Calculated properties

- GaAlNAs (R3m, No. 160), (11-20) slab, thickness t = 5.3 Å: DFT-PBE ionization potential 4.8 eV
- Li2HOI (Pnma), (001) surface, 9.7 Å film: PW91 ionization potential 5.8 eV